Crystal & System & Method & Remark & Adsorption energy before reaction (negative if bound) [eV] & Reaction energy (from the separated reactants to the product) [eV] \\
\hline
H-precovered 4H-SiC(0001) surface with bilayer steps, bare only where the reaction needs open sites & reaction SiH3Cl(g) → SiH3* + Cl* (dissociative adsorption; SiH3 goes to the C atom and Cl to the Si atom) at an atom of a step's edge and a top atom bonded to it (bare C and bare Si), 2.62 nm² cell & r2SCAN+rVV10 & not checked against measurements & -0.73 & -2.81 \\